| crystal | system | theory | remark | stable charge state q for all Fermi levels in the gap of the MoS2 monolayer [e] |
|---|---|---|---|---|
| near-interface V_O, amorphous Al2O3 on 1L MoS2 | 2.8 Å into the amorphous Al2O3 from interface 2, at a site bonded to 3 Al | HSE06+D3(BJ) | one site in one model; shallow levels aren't counted; a nearby site is lower; a lower state of another sort isn't counted; a lower structure may be missing | 2 |